## amorphous In-Ga-Zn oxide (In:Ga:Zn = 2:3:1), O atom (bonded to 2 Ga at 1.77 to 1.82 Å), defect-free, quenched sample 7
r²SCAN results
remark: such values missed their lab check; a learned potential made the glass
quadrupole coupling C_Q of ¹⁷O: 5.36 MHz
field-gradient asymmetry η: 0.38

## β-Si3N4(0001) covered with NH2 (6.0 nm⁻²) and NH (6.0 nm⁻²), band of the antisymmetric N-H stretch of NH2 bonded to Si (one mode per cell) at the reacting site after the step N-H* + Hf(NMe2)4 → N-Hf(NMe2)3* + HNMe2, A_cell = 1.5 nm²
r2SCAN+rVV10 results
remark: the product may have lower forms
mean length of the stretching bonds: 1.013 Å
Cartesian force constant between the bond's two atoms (along the bond): 41.3 eV/Å²

## gaseous TaCl4(Me-amd), name: tetrachloro(N,N'-dimethylacetamidinato)tantalum
binary-encounter-Bethe (BEB) theory on Hartree-Fock orbitals with an ωB97M-V threshold results
remark: not checked against measurements
electron-impact ionization rate coefficient (Maxwellian electrons, kT = 2 eV): 5.3e-16 m³/s
electron-impact ionization rate coefficient (Maxwellian electrons, kT = 3 eV): 4.8e-15 m³/s
electron-impact ionization rate coefficient (Maxwellian electrons, kT = 5 eV): 3.4e-14 m³/s
electron-impact ionization rate coefficient (Maxwellian electrons, kT = 10 eV): 1.9e-13 m³/s

## gaseous ZnCl(NEt2), name: chloro(diethylamido)zinc
G0W0@ωB97X-D3(BJ)//ωB97X-D3(BJ) results
remark: not checked against measurements
binding energy of occupied level 2 (counted from the highest, with levels of like energy grouped): 11.4 eV
binding energy of occupied level 3 (counted from the highest, with levels of like energy grouped): 11.5 eV
binding energy of occupied level 4 (counted from the highest, with levels of like energy grouped): 12.4 eV
binding energy of occupied level 5 (counted from the highest, with levels of like energy grouped): 12.6 eV
binding energy of occupied level 6 (counted from the highest, with levels of like energy grouped): 12.8 eV
binding energy of occupied level 7 (counted from the highest, with levels of like energy grouped): 13.4 eV

## reaction Al(Me-amd)(C2H5)2* → Al(Me-amd)(C2H5)* + C2H5* on Al/Cu-terminated η2-CuAl(001) (axes b < c < a), Me-amd: N,N'-dimethylacetamidinate
harmonic transition-state theory on r2SCAN+rVV10//rev-vdW-DF2 results
remark: the same calculation in rev-vdW-DF2 missed its lab check on barriers; no saddle was found on the path
log10 of the forward rate constant in s⁻¹ (200 °C): 12.1
log10 of the forward rate constant in s⁻¹ (300 °C): 12.6
log10 of the forward rate constant in s⁻¹ (400 °C): 12.9
log10 of the backward rate constant in s⁻¹ (300 °C, per site at unit coverages): 3.2
log10 of the reaction probability per collision from the gas (300 °C): 0.0

## monoclinic zirconium dioxide [P21/c, no. 14], Co_Zr defect, charge -1, spin 2, about C1 symmetry, nucleus: O with 3 Zr at 2.12 to 2.25 Å and 1 Co at 2.30 Å, 2.3 Å from the atom with the most spin
HSE results
principal ¹⁷O hyperfine value (smallest in size): -4.59 MHz
principal ¹⁷O hyperfine value (middle in size): -4.99 MHz
principal ¹⁷O hyperfine value (largest in size): -12.2 MHz
core-polarization part of the isotropic ¹⁷O hyperfine coupling: 1.66 MHz

## Si(100)-(2×1), with one H on each dimer atom, etch step (*Si)2(*SiH)SiH + F2(g) → (*Si)(*SiH)SiHF + *SiF (F2 breaking the Si-Si back bond; doped with P; P in place of a subsurface Si, two bonds from the site), 1.18 nm² cell
r2SCAN+rVV10 results
remark: not checked against measurements; a state is metallic, and so sensitive to the k-mesh
reaction energy (from the separated reactants to the product, at the best site found): -6.95 eV

## alpha-aluminum oxide, C_O-Ge_Al complex, charge +1, spin 1, about C1 symmetry, nucleus: Al with 5 O at 1.82 to 2.04 Å and 1 C at 2.11 Å, 2.11 Å from the atom with the most spin
HSE results
remark: the isotropic part lacks core polarization
principal ²⁷Al hyperfine value (smallest in size): 11.7 MHz
principal ²⁷Al hyperfine value (middle in size): 11.9 MHz
principal ²⁷Al hyperfine value (largest in size): 24.8 MHz